First-principles data

Within DFT (PBEsol), a Hg substitutional on In (HgIn) in HfPdIn (P31m) (1 in 9) is found to have a substitution energy E_sub of 0.22 eV.
A Hg substitutional on Al (HgAl) in Mg₆ZnAl (P-6m2) (1 in 6) was studied in r2SCAN+SOC (remark: doubtful: it includes the strain energy of another functional's geometry), where its substitution energy E_sub equals -0.88 eV.
A C substitutional on P (CP) (site 2 of 2) in InGa₂PAs₂ (P3m1) (1 in 8) was studied in DFT (PBEsol), where its substitution energy E_sub equals 2.95 eV.
Within DFT (PBEsol), a Mg substitutional on Ta (MgTa) in Ba₂LaTaO₆ (R-3) (1 in 4) is found to have a substitution energy E_sub of 9.07 eV.
Within DFT (PBEsol), a Zn substitutional on Ni (ZnNi) (6-fold site) in Ti₄Ni₇Ge₆ (Im-3m) (1 in 14) is found to have a substitution energy E_sub of 1.82 eV.
Li substituting for Pd (site 5 of 7) in Pd13Ag3 (Amm2) (1 in 26) was studied in DFT (PBEsol), where its substitution energy E_sub equals -0.91 eV.
Within MACE-MPA-0 (machine-learned potential), an Au substitutional on Pd (AuPd) (next to 4 Nb and 8 Pd) in ScNbPd₆ (P4/mmm) (1 in 24) is found to have a substitution energy E_sub of 0.72 eV.
A Sn substitutional on Al (SnAl) in FeSi-type PdAl (1 in 16) was studied in HSE06 hybrid DFT (remark: doubtful), where its substitution energy E_sub equals 0.92 eV.
Within DFT (PBEsol), a Se substitutional on O (SeO) (2-fold site) in zinc tungstate (ZnWO₄) (P2/c) (1 in 16) is found to have a substitution energy E_sub of 3.89 eV.
Within rVV10, a Sn substitutional on As (SnAs) in Ga₄P₂AsSb (Pm) (1 in 4) (remark: doubtful: it includes the strain energy of another functional's geometry) is found to have a substitution energy E_sub of 1.12 eV.
Within r2SCAN meta-GGA, a Ru substitutional on Mn (RuMn) in Heusler MnCo₂Si (Fm-3m) (1 in 8) is found to have a substitution energy E_sub of 1.32 eV.
Within HSE06 hybrid DFT, a Pb substitutional on Au (PbAu) (site 2 of 2) in TlAu₃O₆ (C2/m) (1 in 9) (remark: doubtful: it includes the strain energy of another functional's geometry) is found to have a substitution energy E_sub of -0.61 eV.
Within MACE-MPA-0 (machine-learned potential), a P substitutional on Se (PSe) (site 2 of 2) in ordered In₂S₁.₅Se₁.₅ (C2) (1 in 9) is found to have a substitution energy E_sub of 1.40 eV.
Within r2SCAN+D3(BJ), a C substitutional on N (CN) in filled β-Mn-type Mo₃Pd₂N (1 in 4) is found to have a substitution energy E_sub of 1.07 eV.
Within r2SCAN meta-GGA, an Ag substitutional on Co (AgCo) in Co₃Si (P6₃/mmc) (1 in 18) is found to have a substitution energy E_sub of 2.14 eV.
Within DFT-LDA, a Bi substitutional on Sb (BiSb) (site 1 of 3) in SbTe (P-3m1) (1 in 24) (remark: doubtful: it includes the strain energy of another functional's geometry) is found to have a substitution energy E_sub of -0.22 eV.